First-principles data

crystal & theory & remark & diffusion barrier of the Mo_WV_W pair along [1-10] [eV] & diffusion barrier of the Mo_WV_W pair along [22-1] [eV] & E_m of the Mo interstitial/interstitialcy along [1-10] [eV] & E_m of the Mo interstitial/interstitialcy along [22-1] [eV] \\
\hline
Mo migration along the Σ9 (114)[1-10] symmetric tilt GB of bcc W & r2SCAN & this method missed its lab check & 2.02 & 2.02 & 0.85 & 1.55 \\